DFT results

According to r²SCAN with HSE06 band edges, V_Ga in hexagonal InGaO3 has a number of unpaired electrons (q = +3) of 2, a number of unpaired electrons (q = +1) of 0.00, a number of unpaired electrons (q = 0) of 1, a number of unpaired electrons (q = -2) of 1 and a number of unpaired electrons (q = -3) of 0.00.
According to r²SCAN, calcium bismuth oxide (CaBi2O4) (C2/c, No. 15) has a closest Bi–O contact distance of 2.04 angstrom and a closest Ca–O contact distance of 2.30 angstrom.
According to HSE, the N_O-Al_Si complex in zircon-type HfSiO4 has a pair binding energy (EF at midgap, positive means attraction) of -1.03 eV, a pair binding energy (EF at the CBM, positive means attraction) of -1.03 eV and a pair binding energy (neutral defects, positive means attraction) of 1.21 eV.
According to r²SCAN, β-PdH(100) (terminated by PdH over PdH) has a workfunction of 4.8 eV.
According to r²SCAN with HSE06 band edges, Al_Hf in hafnium tin oxide (HfSnO4) (Cmmm, No. 65) (remark: further charges may be stable) has a number of unpaired electrons (q = 0) of 1 and a number of unpaired electrons (q = -1) of 0.00.
At the r²SCAN level, the (110) surface of β-HfMo2O8 (C2/c) (ending in O over half a plane of Mo, O, O, 2 O and MoO, from the bulk band edges) shows a valence band maximum below the vacuum level of 9.9 eV.
According to r²SCAN, the (010) surface of manganese silicide (Mn3Si) (Pmmn, No. 59) (terminated by a half-occupied layer of Mn over MnSi) has an out-of-plane displacement of outer manganese atoms (positive away from the slab centre) of 0.07 angstrom.
At the r²SCAN with HSE06 band edges level, Pd_i in beta-Si3N4 shows a charge-state transition level (−2/−1) referenced to the VBM of 5.13 eV and a charge-state transition level (−2/−1) under the CBM of 0.63 eV.
According to r²SCAN with HSE06 band edges, O vacancy in Mg2Mo3O8 (P63mc) (site 2a at 0 0 0.08) (remark: further charges may be stable) has a zero-phonon line for electron capture in charge state +1 of 1.03 eV, a relaxation energy for electron capture in charge state +1 of 0.38 eV, an average phonon energy ⟨ħω⟩ for electron trapping at a defect of charge +1 of 56 meV, a lower-bound estimate of the Huang–Rhys parameter S for electron trapping in charge state +1 of 6.7, a classical activation energy for non-radiative electron capture by a centre of charge +1 of 0.28 eV and a PL peak position for radiative electron capture by the +1 charge state of 0.65 eV.
According to HSE, the (100) surface of zinc tantalum nitride (ZnTa2N4) (Fd-3m, No. 227) (terminated by a half-occupied layer of Zn over 2 N, from the bulk band edges) has a valence band maximum below the vacuum level of 5.8 eV.
At the r²SCAN+rVV10 with HSE06 band edges level, S_F in Te2O3F2 (P-1, No. 2) (site 2i at 0.18 0.46 0.71) (remark: further charges may be stable) shows a free-to-bound emission linewidth at 300 K (electron capture in charge state 0) of 0.56 eV.
At the RPA+ on HSE06's orbitals level, vacancy-mediated O self-diffusion in hafnium oxide (HfO2) (monoclinic, doubly positive) (remark: not checked against measurements) shows an Em (second-shortest jump, 2.57 Å) of 1.03 eV.
According to r²SCAN+rVV10, V_Ba× in barium phosphide (Ba4P3) (Pbam, No. 55) (site 4g at 0.23 0.58 0, Ba-rich) has a defect formation energy without geometry optimisation of 4.60 eV and a ΔM_tot of 0.0 Bohr magnetons.
According to HSE, the (111) surface of PbTe2 (Pa-3) (ending in half a plane of Pb over Te, from the bulk band edges) has a valence band maximum below the vacuum level of 3.6 eV.
At the HSE level, K4Ru(NO2)6(10-11) (R-3, No. 148) (terminated by O over KO, from the bulk band edges) shows a valence band maximum below the vacuum level of 6.5 eV.
According to r²SCAN, NaCl-type InSe(110) (terminated by InSe over InSe) has an out-of-plane displacement of outer indium atoms (positive away from the slab centre) of 0.34 angstrom and an out-of-plane displacement of outer selenium atoms (positive away from the slab centre) of -0.38 angstrom.